Calculated properties

[transition-state theory on RPBE//r²SCAN+rVV10] otherwise H-terminated Si(001)-(2×1) with rebonded SB steps, reaction GeH3SiH3(g) → GeH3* + SiH3* (dissociative adsorption) at two neighbouring rebonded atoms at a step's foot (bare Si and bare Si), surface cell area 4.73 nm² (remark: r2SCAN+rVV10 missed its lab check on barriers): log10 of the reaction rate per free site in s⁻¹ from the gas at 1 Torr and 400 °C = -1.7, log10 of the reaction rate per free site in s⁻¹ from the gas at 1 Torr and 600 °C = -0.9, log10 of the reaction rate per free site in s⁻¹ from the gas at 1 Torr and 800 °C = -0.5, log10 of the reaction rate per free site in s⁻¹ from the gas at 1 Torr and 1000 °C = -0.1
[transition-state theory on RPBE//r²SCAN+rVV10] otherwise H-covered Si(001)-2×1 with rebonded SB steps, reaction Ge2H6(g) → GeH3* + GeH3* (dissociative adsorption) at two neighbouring rebonded atoms at a step's foot (bare Ge and bare Ge), 4.73 nm² cell (remark: r2SCAN+rVV10 missed its lab check on barriers): log10 of the reaction rate per free site in s⁻¹ from the gas at 1 Torr and 400 °C = -4.1, log10 of the reaction rate per free site in s⁻¹ from the gas at 1 Torr and 600 °C = -2.8, log10 of the reaction rate per free site in s⁻¹ from the gas at 1 Torr and 800 °C = -1.9, log10 of the reaction rate per free site in s⁻¹ from the gas at 1 Torr and 1000 °C = -1.3
[transition-state theory on ωB97M-V//r²SCAN+rVV10] amorphous SiO2 bearing 1.4 free OH groups per nm², ligand transfer O* + SOCl2 → O-SOCl* + Cl*, which hands Cl to a top Si atom (originally bonded to 4 O), surface unit cell of 1.45 nm² (remark: not checked against measurements; one patch of a glass that a learned potential made; the barrier may be largely the molecule's release from another site; the site is in a strained three-membered ring; the surface is metastable, as it has a lower form): log10 of the reaction rate per free site (s⁻¹) from the gas at 1 Torr and 150 °C = -13.3, log10 of the reaction rate per free site (s⁻¹) from the gas at 1 Torr and 250 °C = -10.7, log10 of the reaction rate per free site (s⁻¹) from the gas at 1 Torr and 350 °C = -8.9, log10 of the kinetic constant in s⁻¹ for the adsorbed molecule passing over the barrier at 150 °C = -9.4, log10 of the kinetic constant in s⁻¹ for the adsorbed molecule passing over the barrier at 250 °C = -5.1, log10 of the kinetic constant in s⁻¹ for the adsorbed molecule passing over the barrier at 350 °C = -2.2
[transition-state theory on RPBE//r²SCAN+rVV10] Ge(111), with one H on each top Ge atom, etch step (*Ge)3GeF + H2O(g) → (*Ge)2GeF(OH) + *GeH (H2O breaking the Ge-Ge back bond), 1.25 nm² cell (remark: r2SCAN+rVV10 missed its lab check on barriers): log10 of the reaction rate per free site in s⁻¹ from the gas phase at 1 Torr and 25 °C = -33.1, log10 of the reaction rate per free site in s⁻¹ from the gas phase at 1 Torr and 250 °C = -17.9, log10 of the reaction rate per free site in s⁻¹ from the gas phase at 1 Torr and 600 °C = -9.7
[transition-state theory on HSE06-D3(BJ)//r²SCAN+rVV10 with a ωB97M-V cluster correction] β-Si3N4(0001) with 6.0 OH and 6.0 NH per nm², etch step (*N)2(*NH)Si(OH) + H2O(g) → (*N)2Si(OH)2···*NH2 (H2O adding across the Si-N back bond (to *NH)), 1.50 nm² cell (remark: r2SCAN+rVV10 missed its lab check on barriers; the surface is metastable, as it has a lower form): log10 of the reaction rate per free site in s⁻¹ from the gas phase at 1 Torr and 25 °C = -24.7, log10 of the reaction rate per free site in s⁻¹ from the gas phase at 1 Torr and 250 °C = -13.3, log10 of the reaction rate per free site in s⁻¹ from the gas phase at 1 Torr and 600 °C = -7.1, log base 10 of the per-second reaction rate constant of the adsorbed species at 25 °C = -22.5, log base 10 of the per-second reaction rate constant of the adsorbed species at 250 °C = -7.5, log base 10 of the per-second reaction rate constant of the adsorbed species at 600 °C = 0.4